Compound; Space group; Functional; Maximum long-time d-shell magnetic moment in the paramagnetic phase [μ_B]; max. instantaneous d moment [μ_B]; m*/m_band
TiCo3Al2; P4/mmm; PBEsol+DMFT; 0.297; 1.593; 1.545